Computed values

Compound	Space group	Case	Functional	Remark	Result
Ni	Fm-3m, No. 225	(111) surface plane, 6.0 Å film	WC	-	mean density of states in a window of roughly ±0.2 eV centred on E<sub>F</sub> 1.816 states/eV per atom; spin polarization near the Fermi level -82.45 %; maximum spin magnetic moment on a single atom 0.767 μB
Ge2Si3O10	C2	neutral Ge vacancy, 30-atom cell	GGA-PBE	-	calculated largest eigenvalue gap in the neighborhood of the Fermi level 3.075 eV; calculated electronic gap between occupied and empty levels 3.075 eV
pyrite-type CdS<sub>2</sub>	Pa-3, No. 205	S-site Sb, 1 in 16	GGA-PBEsol	doubtful	net spin magnetic moment per cell 0.369 μB; maximum spin magnetic moment on a single atom 0.060 μB
PdNiSi<sub>2</sub>	Pmn2<sub>1</sub>, No. 31	-	GGA-PBE	doubtful: it includes the strain energy of another functional's geometry	formation energy per atom -0.47 eV/atom